Simulation summary

CAM-B3LYP run on Hf₂ZrTiS₈ in Pm (remark: doubtful: it includes the strain energy of another functional's geometry) finished: excess enthalpy over a mechanical mixture of P2/m HfZrS₄ and P2/m HfTiS₄ = 7.422 meV/atom